Computed values

Formula & System & Method & Remark & Result \\
\hline
pair of neutral Kr and Zr atoms in vacuum & lowest electronic state found, head-on collision, by centre-of-mass energy & scalar-relativistic CCSD(T) & not checked against measurements & apsis of the collision at 1000 eV 0.634 angstrom; apsis of the collision at 3000 eV 0.4547 angstrom \\
pair of neutral I and Lu atoms in vacuum & lowest electronic state found, head-on collision, by centre-of-mass energy & scalar-relativistic Hartree-Fock & not checked against measurements & apsis of the collision at 1000 eV 0.741 angstrom; apsis of the collision at 3000 eV 0.546 angstrom \\
pair of neutral Ru and Pd atoms in vacuum & lowest electronic state found, head-on collision, by centre-of-mass energy & scalar-relativistic r²SCAN & not checked against measurements & apsis of the collision at 1 eV 1.837 angstrom; apsis of the collision at 3 eV 1.755 angstrom; apsis of the collision at 10 eV 1.591 angstrom; apsis of the collision at 30 eV 1.388 angstrom; apsis of the collision at 100 eV 1.138 angstrom; apsis of the collision at 300 eV 0.915 angstrom \\
pair of neutral Fe and Pb atoms in vacuum & lowest electronic state found, head-on collision, by centre-of-mass energy & scalar-relativistic LDA & not checked against measurements & apsis of the collision at 300 eV 0.893 angstrom; apsis of the collision at 1000 eV 0.660 angstrom; apsis of the collision at 3000 eV 0.4812 angstrom \\
an isolated pair of neutral As and In atoms & lowest electronic state found, head-on collision, by centre-of-mass energy & scalar-relativistic r²SCAN & not checked against measurements & apsis of the collision at 1000 eV 0.650 angstrom; apsis of the collision at 3000 eV 0.4643 angstrom \\
pair of neutral Rh and La atoms in vacuum & lowest electronic state found, head-on collision, by centre-of-mass energy & scalar-relativistic MP2 & not checked against measurements; less sure, as one determinant describes the pair poorly & apsis of the collision at 1000 eV 0.719 angstrom \\
pair of neutral He and Cl atoms in vacuum & lowest electronic state found, head-on collision, by centre-of-mass energy & scalar-relativistic ωB97M-V & not checked against measurements & apsis of the collision at 1000 eV 0.1831 angstrom; apsis of the collision at 3000 eV 0.0928 angstrom \\
pair of neutral Mg and Ge atoms in vacuum & lowest electronic state found, head-on collision, by centre-of-mass energy & scalar-relativistic PBE0 & not checked against measurements & apsis of the collision at 1 eV 1.944 angstrom; apsis of the collision at 3 eV 1.786 angstrom; apsis of the collision at 10 eV 1.509 angstrom; apsis of the collision at 30 eV 1.192 angstrom; apsis of the collision at 100 eV 0.897 angstrom; apsis of the collision at 300 eV 0.680 angstrom \\
pair of neutral Ru and Xe atoms in vacuum & lowest electronic state found, head-on collision, by centre-of-mass energy & scalar-relativistic r²SCAN & not checked against measurements & apsis of the collision at 1000 eV 0.717 angstrom; apsis of the collision at 3000 eV 0.517 angstrom \\
an isolated pair of neutral Si and Hf atoms & lowest electronic state found, head-on collision, by centre-of-mass energy & scalar-relativistic CCSD(T) & not checked against measurements; lacks spin-orbit coupling, which matters here; less sure, as one determinant describes the pair poorly & apsis of the collision at 1 eV 1.824 angstrom; apsis of the collision at 3 eV 1.732 angstrom; apsis of the collision at 10 eV 1.543 angstrom \\
pair of neutral Cr and Se atoms in vacuum & lowest electronic state found, head-on collision, by centre-of-mass energy & scalar-relativistic PBE0 & not checked against measurements & apsis of the collision at 1 eV 1.737 angstrom; apsis of the collision at 3 eV 1.659 angstrom; apsis of the collision at 10 eV 1.497 angstrom; apsis of the collision at 30 eV 1.283 angstrom; apsis of the collision at 100 eV 1.021 angstrom; apsis of the collision at 300 eV 0.787 angstrom \\
pair of neutral Mg and Tc atoms in vacuum & lowest electronic state found, head-on collision, by centre-of-mass energy & scalar-relativistic PBE0 & not checked against measurements & apsis of the collision at 1 eV 2.013 angstrom; apsis of the collision at 3 eV 1.808 angstrom; apsis of the collision at 10 eV 1.536 angstrom; apsis of the collision at 30 eV 1.269 angstrom; apsis of the collision at 100 eV 0.986 angstrom; apsis of the collision at 300 eV 0.727 angstrom \\